| formula | symmetry | system | theory | surface formation energy [J/m²] |
|---|---|---|---|---|
| Bi2ScLi3 | P-3m1 | (01-13) surface | r2SCAN | 0.52 |